DFT results

Task: estimate the MACE-MPA-0 (machine-learned potential) result for Al₆CuNi₅ (No. 65) (under +3.6% shear between [001] and [100]).
Answer: E_strained − E_unstrained 5.491 meV per atom and shear stress component 4.033 GPa

Task: estimate the revTPSS result for ordered HgSe₀.₅Te₀.₅ (No. 115) (uniaxially strained by -4.5% along [001]).
Answer: E_strained − E_unstrained 3.472 meV per atom and applied uniaxial stress (σ > 0 for tension) -0.728 GPa

Task: estimate the SevenNet-0 (machine-learned potential) result for a freestanding sheet of ZnCd₂Cl₆ (+3.6% in-plane biaxial strain).
Answer: E_strained − E_unstrained 13.94 meV per atom and average in-plane stress (tensile positive) 1.380 N/m

Q: What does DFT-PBEsol give for Bi₂Mg₂Sr (No. 164) (uniaxially strained by -1.2% along [112̄0])?
A: The E_strained − E_unstrained is 0.877 meV per atom and the applied uniaxial stress (σ > 0 for tension) is -0.690 GPa.

Task: estimate the LAK result for SnK₂GeCl₆ (No. 6) (ε_biax = -0.75% in the (100) plane).
Answer: E_strained − E_unstrained 0.394 meV per atom and direction-averaged in-plane stress σip (positive for tension) -0.188 GPa

Task: estimate the PW91 result for cubic barium zirconate (ε_biax = +2.4% in the (110) plane).
Answer: E_strained − E_unstrained 15.09 meV per atom and direction-averaged in-plane stress σip (positive for tension) 6.552 GPa

Task: estimate the EAM (force field) result for Al₃Ni₂Pt (No. 42) (uniaxially strained by +2.4% along [100]).
Answer: E_strained − E_unstrained 2.770 meV per atom and applied uniaxial stress (σ > 0 for tension) 2.423 GPa

Q: What does PET-OMAD-S (machine-learned potential) give for D019 yttrium trialuminide (No. 194) (ε_biax = -3.6% in the (0001) plane)?
A: The E_strained − E_unstrained is 18.69 meV per atom and the direction-averaged in-plane stress σip (positive for tension) is -4.499 GPa.

Task: estimate the DFT (LDA) result for BiSb₃Te₆ (No. 160) (ε_biax = -4.5% in the (0001) plane).
Answer: E_strained − E_unstrained 31.93 meV per atom and direction-averaged in-plane stress σip (positive for tension) -3.629 GPa

Task: estimate the DFT-PBE result for BN (F-43m) (-1% biaxial strain in the (001) plane).
Answer: E_strained − E_unstrained 3.487 meV per atom and direction-averaged in-plane stress σip (positive for tension) -9.084 GPa

Q: What does MACE-MPA-0 (machine-learned potential) give for Al₇NiPt₂Ru₄ (No. 99) (uniaxial [110] strain of +2.4%, laterally clamped)?
A: The E_strained − E_unstrained is 7.517 meV per atom and the applied uniaxial stress (σ > 0 for tension) is 7.127 GPa.

Task: estimate the PET-MAD-S 1.6 (machine-learned potential) result for ordered Zr₀.₅Ti₀.₅Si₂ (No. 12) (ε_biax = +0.5% in the (010) plane).
Answer: E_strained − E_unstrained 0.533 meV per atom and direction-averaged in-plane stress σip (positive for tension) 1.091 GPa

Q: What does DFT-PBE give for HfSiS (No. 129) (ε_biax = +2% in the (001) plane)?
A: The E_strained − E_unstrained is 11.42 meV per atom and the direction-averaged in-plane stress σip (positive for tension) is 5.323 GPa.

Task: estimate the SevenNet-l3i5 (machine-learned potential) result for Pb2TiSnO6 (Pmm2) (-0.75% biaxial strain in the (001) plane).
Answer: E_strained − E_unstrained 0.599 meV per atom and direction-averaged in-plane stress σip (positive for tension) -0.685 GPa

Task: estimate the DFT-PBEsol result for Mg2CdZn3O6 (Cm) (+0.5% biaxial strain in the (001) plane).
Answer: E_strained − E_unstrained 0.112 meV per atom and direction-averaged in-plane stress σip (positive for tension) 0.473 GPa

Q: What does DFT-PBEsol give for ordered Ge₀.₂₅Si₀.₇₅C (No. 156) (ε_biax = -0.75% in the (0001) plane)?
A: The E_strained − E_unstrained is 2.229 meV per atom and the direction-averaged in-plane stress σip (positive for tension) is -4.409 GPa.

Task: estimate the MACE-MPA-0+D3(BJ) (machine-learned potential) result for Zn₂CdMgO₄ (No. 38) (uniaxially strained by +1.5% along [010]).
Answer: E_strained − E_unstrained 0.745 meV per atom and applied uniaxial stress (σ > 0 for tension) 1.178 GPa

Task: estimate the GFN1-xTB (tight binding) result for In₃P₂As (No. 156) (ε_biax = -1.5% in the (0001) plane).
Answer: E_strained − E_unstrained 4.074 meV per atom and direction-averaged in-plane stress σip (positive for tension) -1.634 GPa

Task: estimate the DFT-PBEsol result for PtGe₃Se₃Te (No. 123) (uniaxially strained by +1% along [110]).
Answer: E_strained − E_unstrained 0.411 meV per atom and applied uniaxial stress (σ > 0 for tension) 0.694 GPa

Q: What does SevenNet-0 (machine-learned potential) give for Zr2Nb4C3N3 (P3m1) (+2.4% biaxial strain in the (10-10) plane, other dimensions held)?
A: The E_strained − E_unstrained is 24.14 meV per atom and the direction-averaged in-plane stress σip (positive for tension) is 13.00 GPa.

Task: estimate the MACE-MPA-0 (machine-learned potential) result for Hf₃Zr₄N₇ (No. 12) (ε_biax = +3% in the (001) plane).
Answer: E_strained − E_unstrained 27.49 meV per atom and direction-averaged in-plane stress σip (positive for tension) 11.90 GPa

Q: What does DFT-PBE give for a freestanding sheet of SnGeS₂TeSe (+3% in-plane uniaxial strain perpendicular to the shortest lattice vector, other dimensions fixed)?
A: The E_strained − E_unstrained is 6.421 meV per atom and the in-plane uniaxial stress (+ tensile, − compressive) is 1.689 N/m.

Q: What does DFT-PBE give for Y₂GeSiO₇ (No. 6) (ε_biax = +1% in the (001) plane)?
A: The E_strained − E_unstrained is 1.528 meV per atom and the direction-averaged in-plane stress σip (positive for tension) is 1.871 GPa.

Q: What does DFT-r2SCAN give for NbTaO₅ (No. 31) (uniaxially strained by +3% along [001]) (remark: doubtful)?
A: The E_strained − E_unstrained is 8.493 meV per atom.